Computed values

crystal	symmetry	theory	hole mass (along c) [m_e]	hole mass (along a) [m_e]	hole mass (along b) [m_e]
NaHg2F5	Cmcm	r2SCAN	1.6	4.7	15